Calculated properties

- NdAl3C3 in P63/mmc: r2SCANh (remark: 4f moments left out) magnetization M 0.00 μB/atom